DFT results

At the LDA level, Sc5InN6 (space group C2/m) (remark: doubtful: the k-points may have missed a band edge, or a crossing of bands) shows a CBM effective mass of 0.34 m_0.
At the PBE+D3(BJ) level, WMo3S8 (space group P-6m2) (+0.5% biaxial strain in the (0001) plane) shows a CBM effective mass of 0.61 m_0.
At the PBE+D3 level, Cs2BaSnBr5Cl (space group Amm2) (remark: doubtful) shows a CBM effective mass of 0.30 m_0.
At the PBEsol level, BaSrHf2O6 (space group Fm-3m) shows a CBM effective mass of 0.45 m_0.
At the vdW-DF level, ScCu3Se3 (space group R-3) (at 15 GPa) shows a CBM effective mass of 0.81 m_0.
At the revTPSS level, 2H-SiC (space group P6_3mc) (+1.6% biaxial strain in the (10-10) plane, other dimensions held) shows a CBM effective mass of 0.35 m_0. Experimentally, unstrained SiC (alpha, wurtzite, P63mc) has an electron mass of 0.6 m_e (300 K).
At the LDA level, GeSiO4 (space group F-43m) shows a CBM effective mass of 0.53 m_0.
According to PBE+U, Pb2CuTeO6 (space group I4/m) (+1% biaxial strain in the (001) plane) has a CBM effective mass of 1.55 m_0.
At the WC level, ilmenite-type MgSnO3 (space group R-3) (-1.5% biaxial strain in the (0001) plane, other dimensions held) shows a CBM effective mass of 0.28 m_0.
According to optB88-vdW, Sr6GaP5 (space group P6_3/mcm) has a CBM effective mass of 0.41 m_0.
According to r²SCAN, ottemannite Sn2S3 (+3% biaxial strain in the (010) plane) has a CBM effective mass of 0.80 m_0.
At the TPSS level, HfSiO4 (space group P-3m1) shows a CBM effective mass of 0.81 m_0.
At the PBEsol level, Mg5Sn2O7 (space group C2/m) shows a CBM effective mass of 0.39 m_0.
According to PBE, Sr2HfTiO6 (space group P4/mmm) (remark: doubtful) has a CBM effective mass of 0.68 m_0.
At the PBEsol level, Cu3In2AlO6 (space group C2/m) (+1% biaxial strain in the (001) plane) shows a CBM effective mass of 0.50 m_0.
According to rev-vdW-DF2, GeBi3SbS7 (space group P3m1) (-3% biaxial strain in the (0001) plane, other dimensions held) has a CBM effective mass of 0.21 m_0.